First-principles data

Pt5Al [C2/m], (100) surface, 5.7 Å film by PET-OMAD-S (machine-learned potential) => E_surf 1.71 J/m2